{"compound": "In2AuCu2", "space_group": "P3m1, trigonal", "system": "-2% biaxial strain in the (10-10) plane", "method": "PET-OMAD-S (machine-learned potential)", "energy relative to the unstrained cell [meV/atom]": 6.330, "mean in-plane stress, positive in tension [GPa]": -2.893}
{"compound": "Ti2AlCuO6", "space_group": "R3, rhombohedral", "system": "-2.25% biaxial strain in the (0001) plane", "method": "DFT-PBEsol", "energy relative to the unstrained cell [meV/atom]": 13.72, "mean in-plane stress, positive in tension [GPa]": -10.19}
{"compound": "bismuth telluride", "space_group": "R-3m, rhombohedral", "system": "+1.5% biaxial strain in the (0001) plane, other dimensions held", "method": "PET-OMat-S+D3(BJ) (machine-learned potential)", "energy relative to the unstrained cell [meV/atom]": 4.193, "mean in-plane stress, positive in tension [GPa]": 1.271}
{"compound": "HfZrGe2O8", "space_group": "I-4", "system": "+1% biaxial strain in the (100) plane", "method": "DFT-PBE", "energy relative to the unstrained cell [meV/atom]": 2.303, "mean in-plane stress, positive in tension [GPa]": 3.508}
{"compound": "AlGaInAs3", "space_group": "P3m1, trigonal", "system": "+1.8% shear strain between [0001] and [11-20]", "method": "DFT-PBEsol", "energy relative to the unstrained cell [meV/atom]": 0.765, "shear stress [GPa]": 0.556}
{"compound": "ordered AlAs0.5Sb0.5", "space_group": "R3m, rhombohedral", "system": "+1% uniaxial strain along [11-20]", "method": "optB88-vdW", "energy relative to the unstrained cell [meV/atom]": 0.736, "uniaxial stress, positive in tension [GPa]": 0.873}
{"compound": "corundum-type gallium oxide", "system": "+1.5% shear strain between [0001] and [1-100]", "method": "PET-MAD-S 1.6 (machine-learned potential)", "energy relative to the unstrained cell [meV/atom]": 0.565, "shear stress [GPa]": 1.239}
{"compound": "ordered W0.5Mo0.5S2", "space_group": "P-3m1, trigonal", "system": "+0.5% biaxial strain in the (0001) plane", "method": "PBE+D3(BJ)", "energy relative to the unstrained cell [meV/atom]": 0.784, "mean in-plane stress, positive in tension [GPa]": 1.435}